First-principles data

formula; space group; system; method; remark; principal component of A(¹⁷⁷Hf) with the smallest absolute value [MHz]; hafnium-177 hyperfine interaction tensor eigenvalue with the middle absolute value [MHz]; ¹⁷⁷Hf HFC principal value Aii (greatest in magnitude) [MHz]
monoclinic HfO2; P21/c; C on O's site next to a vacancy of O, charge +1, spin 1/2, on the O site with 4 Hf at a mean 2.20 Å and the O site with 3 Hf at a mean 2.08 Å, about C1 symmetry, nucleus: Hf with 6 O at 2.05 to 2.23 Å and 1 C at 2.34 Å, 2.34 Å from the atom with the most spin; HSE06; "this charge is never the stable one; the isotropic part lacks core polarization"; 68.1; 69.3; 106
HfZrO₄ (HZO); Pc, no. 7; La substituting for Zr, polar orthorhombic phase, Hf and Zr in alternate (001) planes, charge 0, spin 1/2, about C1 symmetry, nucleus: Hf with 7 O at 2.01 to 2.34 Å, 2.08 Å from the atom with the most spin; HSE06; "a lower, rearranged state exists; the isotropic part lacks core polarization"; -23.2; -24.2; -26.7
zircon-type hafnium silicate; -; vacancy-H pair (Vac_Hf–Hᵢ), charge 0, spin 1/2, about C1 symmetry, nucleus: Hf with 8 O at 1.99 to 2.40 Å, 2.4 Å from the atom with the most spin; HSE06; "this charge is never the stable one; the isotropic part lacks core polarization"; -9.74; -10.1; -11.2
InGaZnO4; P2/m; Hf on In's site next to a vacancy of Ga, Ga and Zn ordered in rows, charge -1, spin 1/2, on the In site with 6 O at a mean 2.19 Å, about C1 symmetry, nucleus: Hf with 7 O at 1.97 to 2.41 Å, part of the defect, 4.5 Å from the atom with the most spin; HSE06; the isotropic part lacks core polarization; -0.15; -0.27; -0.34